| Crystal | Space group | Method | Electrical resistivity at 300 K [μΩ-cm] | observed |
|---|---|---|---|---|
| rock-salt lanthanum monotelluride | #225 | DFT-r2SCAN | 30 | resistivity = 50 μΩ cm (NaCl type) |
| hexagonal In2Sr | #194 | DFT-PBEsol | 32 | - |